Simulation summary

HSE06+D3 predicts that Br$_3$H$_3$S$_3$Ti$_2$Zr (Cm) has a mean nearest-neighbour (NN) distance of zirconium for a coordination number of 3 of 2.029 angstrom and a mean nearest-neighbour (NN) distance of titanium for a coordination number of 3 of 1.920 angstrom.